the intermetallic Tb5NiPb3 (11-22) surface (space group No. 193) (non-spin-polarized) was studied in DFT-r2SCAN, where its vacuum work function equals 3.49 eV.
Within DFT-r2SCAN, the intermetallic LiIrIn2 (100) surface (space group No. 225) is found to have a vacuum work function of 3.36 eV.
Within DFT-r2SCAN, a (01-15)-oriented surface of yttrium hafnium nitride YHf3N4 (space group No. 166) is found to have a vacuum work function of 2.40 eV.
the intermetallic Mn4FeGa (101) surface (space group No. 12) was studied in DFT-r2SCAN, where its vacuum work function equals 4.41 eV.
the intermetallic VZn2Al (111) surface (space group No. 123) was studied in DFT-r2SCAN, where its vacuum work function equals 4.59 eV.
Within DFT-r2SCAN, the intermetallic ThIr3 (10-11) surface (space group No. 166) is found to have a vacuum work function of 3.36 eV.
the intermetallic TmNiSn (101) surface (space group No. 62) (non-spin-polarized) was studied in r²SCAN+rVV10, where its vacuum work function equals 3.47 eV.
Within r²SCAN+rVV10, the intermetallic Fe4Ni3 (-211) surface (space group No. 2) is found to have a vacuum work function of 5.00 eV.
Within DFT-r2SCAN, the intermetallic HfNb2Re (015) surface (space group No. 71) is found to have a vacuum work function of 3.90 eV.
Within r²SCAN+D4, the SbAs2TeSe2 (0001) surface (space group No. 164) is found to have a vacuum work function of 4.41 eV.
Within DFT-PBEsol, the Ti5Al2C3 MAX phase (01-12) surface is found to have a vacuum work function of 4.02 eV.
Within DFT-r2SCAN, the (001) surface of TiCu3Zn (space group Cmcm) is found to have a vacuum work function of 4.47 eV.
A (3-2-12)-oriented surface of zirconium aluminum nitride Zr6AlN (space group No. 148) was studied in DFT-r2SCAN, where its vacuum work function equals 3.49 eV.
the A15 V3Pd (321) surface was studied in DFT-r2SCAN, where its vacuum work function equals 3.92 eV.
Within r²SCAN+rVV10, the Y6GeS4 (013) surface (space group No. 63) is found to have a vacuum work function of 3.57 eV.
The (221) surface of ScB4 (space group P4/mbm) was studied in r²SCAN+rVV10, where its vacuum work function equals 4.21 eV.
Within DFT-r2SCAN, the (10-13) surface of Ni2HfSb (space group P63/mmc) (no spin) is found to have a vacuum work function of 4.35 eV.
The (10-10) surface of nickeline (NiAs) (space group P63/mmc) (no spin) was studied in DFT-PBEsol, where its vacuum work function equals 4.83 eV.
Within DFT-r2SCAN, the half-Heusler MgCuBi (100) surface is found to have a vacuum work function of 4.04 eV.
the orthorhombic SrNbO3 (101) surface was studied in DFT-r2SCAN, where its vacuum work function equals 2.76 eV.
A (011)-oriented surface of neodymium manganese nitride Nd2MnN3 (space group No. 71) was studied in DFT-r2SCAN, where its vacuum work function equals 4.89 eV.
A (010)-oriented surface of manganese cobalt germanide Mn2CoGe (space group No. 44) was studied in DFT-r2SCAN, where its vacuum work function equals 4.49 eV.
A (131)-oriented surface of zirconium digermanide (ZrGe2) (space group No. 63) was studied in DFT-r2SCAN, where its vacuum work function equals 4.31 eV.
Within DFT-r2SCAN, the intermetallic TiVMo2 (211) surface (space group No. 225) is found to have a vacuum work function of 3.96 eV.
A (10-10)-oriented surface of titanium vanadium germanide Ti3V2Ge3 (space group No. 193) was studied in r²SCAN+rVV10, where its vacuum work function equals 4.91 eV.
Within DFT-r2SCAN, a (120)-oriented surface of titanium silicide Ti3Si (space group No. 86) is found to have a vacuum work function of 3.92 eV.
the intermetallic Nb5V2 (112) surface (space group No. 139) was studied in DFT-r2SCAN, where its vacuum work function equals 4.07 eV.
Within DFT-r2SCAN, the La3SiBr3 (110) surface (space group No. 214) is found to have a vacuum work function of 2.68 eV.
Within DFT-r2SCAN, the (110) surface of Cr3Si4 (space group I4/mmm) (no spin) is found to have a vacuum work function of 4.45 eV.
Within DFT-PBEsol, the (210) surface of CoGe2 (space group Cmce) (no spin) is found to have a vacuum work function of 4.73 eV.
A (011)-oriented surface of calcium palladium silicide Ca3Pd4Si4 (space group No. 71) was studied in DFT-r2SCAN, where its vacuum work function equals 2.84 eV.
the intermetallic Fe8Ga (5-4-13) surface (space group No. 148) was studied in DFT-r2SCAN, where its vacuum work function equals 4.07 eV.